Calculated properties

Ba2YSe3 (space group C2/m)
functional: r2SCAN+rVV10
spectral reflectance R(λ) at 450 nm: 14 %
spectral reflectance R(λ) at 550 nm: 10 %
spectral reflectance R(λ) at 633 nm: 5 %
spectral reflectance R(λ) at 650 nm: 4 %

V-Mn-Ga compound VMn4Ga3 (space group P4/mmm, no. 123)
functional: DFT-r2SCAN
real permittivity ε′ at 633 nm: -0.85
imaginary part of the dielectric function at 633 nm: 21